Calculations on the oxygen monovacancy in the near-interface region of nitrogen-incorporated SiO₂ on the 4H-SiC polar faces (0.6 Å into the amorphous SiO2 from interface 2, the C face, (000-1), of 4H-SiC against nitrided SiO2, at a site bonded to 1 C + 1 Si) with HSE06 (remark: one site in one model; one charge is only metastable; this method missed its lab check; includes rebonding) yield a vertical transition level for charge -1 to 0 above the VBM of 4H-SiC of 1.15 eV, a lattice relaxation energy following the vertical -1 → 0 transition of 4.03 eV and a configuration coordinate displacement ΔQ for the 0/-1 transition of 11.5 amu^½ Å.
With HSE06, we obtain for an O vacancy near the interface of Al2O3 on 4H-SiC(0001) (1.8 Å into the amorphous Al2O3 from interface 2, the C face, (000-1), of 4H-SiC against Al2O3, at a site bonded to 3 Al) (remark: one site in one model; this method missed its lab check; includes rebonding) a vertical transition level for charge +1 to 0 above the VBM of 4H-SiC of 2.37 eV, a lattice relaxation energy following the vertical +1 → 0 transition of 1.19 eV and a configuration coordinate displacement ΔQ for the +1/0 transition of 8.1 amu^½ Å.